DFT results

1. CoAl6 (Cmcm), (110) surface, ending in Al over 2 Al: r²SCAN mean of the two principal surface stresses (tension positive) 3.4 N/m
2. Pd2LuSi2(103) slab (I4/mmm, tetragonal), Pd termination above Si: r²SCAN mean of the two principal surface stresses (tension positive) 1.3 N/m
3. RuPuB2(001) slab (Pnma, orthorhombic), Ru termination above Pu: r²SCAN mean of the two principal surface stresses (tension positive) 2.0 N/m
4. Al4Cr3(101) slab (I4/mmm, tetragonal), a half-occupied layer of Cr termination above Al and Cr: r²SCAN mean of the two principal surface stresses (tension positive) 1.5 N/m
5. Al4NiYGe2(0001) slab (R-3m, rhombohedral), a half-occupied layer of Y termination above Ge: r²SCAN mean of the two principal surface stresses (tension positive) 0.3 N/m
6. chalcopyrite SnMgAs2(101) slab, a half-occupied layer of As termination above Mg, As and Sn: r2SCAN+rVV10 mean of the two principal surface stresses (tension positive) 1.9 N/m
7. Ga2Ir3Y(10-10) slab (P6/mmm, hexagonal), a half-occupied layer of Ir termination above Ga: r²SCAN mean of the two principal surface stresses (tension positive) 1.9 N/m
8. AuPd2Ca5(001) slab (I4/mcm, tetragonal), a half-occupied layer of Au termination above 2 Ca: r²SCAN mean of the two principal surface stresses (tension positive) -0.6 N/m
9. Sc3PN(001) slab (Cmcm, orthorhombic), a half-occupied layer of ScP termination above Sc: r²SCAN mean of the two principal surface stresses (tension positive) 0.7 N/m
10. hcp Y(10-10) slab, Y termination above Y: r²SCAN mean of the two principal surface stresses (tension positive) 0.6 N/m
11. Zr2CO(24-1) slab (C2/c, monoclinic), Zr2CO termination above Zr2CO: r²SCAN mean of the two principal surface stresses (tension positive) 3.3 N/m
12. ZnPt2RhSc4(0001) slab (R-3m, rhombohedral), a half-occupied layer of Zn termination above Sc: r²SCAN mean of the two principal surface stresses (tension positive) 1.9 N/m
13. Pt7Ni2(10-11) slab (P-31m, trigonal), NiPt2 termination above 3 Pt: r²SCAN mean of the two principal surface stresses (tension positive) 2.1 N/m
14. Ti7NbN8 (Fm-3m), (110) surface, ending in half a plane of Ti4N4 over Ti3NbN4: r²SCAN mean of the two principal surface stresses (tension positive) 0.5 N/m
15. stannite-type SnCdCu2S4(001) slab, a half-occupied layer of Cu termination above 2 S: r²SCAN mean of the two principal surface stresses (tension positive) -0.1 N/m
16. Chevrel-phase Mo3Te4(01-12) slab, Te termination above a half-occupied layer of Te and Mo: r²SCAN mean of the two principal surface stresses (tension positive) 0.3 N/m
17. Zr8C2N (C2/m), (110) surface, ending in half a plane of N over Zr: r²SCAN mean of the two principal surface stresses (tension positive) 2.0 N/m
18. Y6AsO12(21-31) slab (R-3, rhombohedral), O termination above O and 2 O: r²SCAN mean of the two principal surface stresses (tension positive) 2.0 N/m
19. Ni8Ge(301) slab (I4/mmm, tetragonal), Ni8Ge termination above Ni8Ge: r²SCAN mean of the two principal surface stresses (tension positive) 2.5 N/m
20. DyRh2Ge2 (I4/mmm), (001) surface, ending in half a plane of Dy over Ge: r²SCAN mean of the two principal surface stresses (tension positive) 0.4 N/m
21. YHfAu4 (P4/mmm), (100) surface, ending in half a plane of YAu2 over HfAu2: r²SCAN mean of the two principal surface stresses (tension positive) 1.5 N/m
22. KNbS2 (P63/mmc), (10-10) surface, ending in S over KNb: r²SCAN mean of the two principal surface stresses (tension positive) 0.5 N/m
23. SnTi4S8(0001) slab (R-3m, rhombohedral), a half-occupied layer of Sn termination above 4 S: r²SCAN mean of the two principal surface stresses (tension positive) -0.3 N/m
24. Sn2Mn(101) slab (I4/mcm, tetragonal), Sn termination above Mn: r²SCAN mean of the two principal surface stresses (tension positive) 0.8 N/m